Calculated properties

r2SCAN molecular dynamics predicts that the recoil ejection of NH from the surface of β-Si3N4(0001) with 6.0 NH2 and 6.0 NH per nm² (kick along the outward normal to the group NH as a whole, which has 2 N-Si bonds to the surface and whose N lies 2.35 Å below the highest atom, 1.50 nm² cell at 0 K, one trajectory after a recoil of 11.26 eV) has a backward pull on the NH unit 4.62 fs into the trajectory of 6.39 eV/Å, a backward pull on the NH unit 10.01 fs into the trajectory of 6.33 eV/Å, a backward pull on the NH unit 16.68 fs into the trajectory of 3.47 eV/Å, a backward pull on the NH unit 25.04 fs into the trajectory of 1.29 eV/Å, a backward pull on the NH unit 35.51 fs into the trajectory of 1.53 eV/Å and a backward pull on the NH unit 50.56 fs into the trajectory of 1.08 eV/Å.